DFT results

At the GGA-PBEsol level, W3VMn8 [P3m1, #156] (-1.2% (0001) biaxial strain) shows a density of states within about 0.4 eV of the Fermi level of 1.320 states/eV per atom, an energy relative to the unstrained cell of 5.840 meV/atom and a mean in-plane stress, positive in tension of -6.718 GPa.

According to SCAN+rVV10, Ta11Cr [Cmmm, #65] (+2.4% biaxial strain in (001), no Poisson relaxation) has a density of states within about 0.4 eV of the Fermi level of 1.296 states/eV per atom.

At the GGA-PBEsol level, Pt3Ni4 [Immm, #71] (AFM, alternating (110) planes) shows a density of states within about 0.4 eV of the Fermi level of 1.887 states/eV per atom, a largest spin moment on one atom of 0.000 μB and an energy relative to the ferromagnetic start of 32.35 meV per Ni atom.

At the LDA level, UNi2Ge2 [I4/mmm, #139] (+3% (100) biaxial strain) shows a density of states within about 0.4 eV of the Fermi level of 1.745 states/eV per atom and a largest spin moment on one atom of 1.762 μB.

At the vdW-DF2 level, Mo2Ta2S3Te5 [P3m1, #156] shows a density of states within about 0.4 eV of the Fermi level of 0.489 states/eV per atom, a spin polarisation near the Fermi level of -1.90 % and a largest spin moment on one atom of 0.289 μB.

At the LDA level, Pt2NiZn [I4/mmm] (no spin) shows a density of states within about 0.4 eV of the Fermi level of 1.208 states/eV per atom.

At the HLE17 level, Pd3O8 [R-3, #148] shows a density of states within about 0.4 eV of the Fermi level of 0.507 states/eV per atom.

At the r²SCAN level, Pd2Si3 [P-4c2, #116] shows a density of states within about 0.4 eV of the Fermi level of 0.370 states/eV per atom.

According to GGA-PBEsol, AuZnAs [P4/nmm, #129] (remark: doubtful) has a density of states within about 0.4 eV of the Fermi level of 0.400 states/eV per atom and an energy relative to the F-43m order of 37.86 meV/atom.

At the SCAN+rVV10 level, ordered Ta0.25Nb0.75S2 [Imm2, #44] (at 4.5 gigapascals) shows a density of states within about 0.4 eV of the Fermi level of 0.644 states/eV per atom.

According to GGA-PBEsol, Pd8Sn2Bi [C2/m, #12] (-1.6% uniaxial deformation along [100]) has a density of states within about 0.4 eV of the Fermi level of 0.474 states/eV per atom, an energy relative to the unstrained cell of 1.184 meV/atom and a uniaxial stress, positive in tension of -1.347 GPa.

At the HISS+SOC level, Sr2YO3 [P-3m1, #164] (ordering with P-3m1 symmetry, 17% of pairs unlike) shows a density of states within about 0.4 eV of the Fermi level of 0.162 states/eV per atom.